Simulation summary

Mo3SnS5Se3 [P3m1] by PET-OMAD-S+D3(BJ) (machine-learned potential) => second-order elastic constant C44 21.30 GPa
Cd4Hg2SeTe5 [P3m1] by Stillinger-Weber (force field) => second-order elastic constant C44 17.23 GPa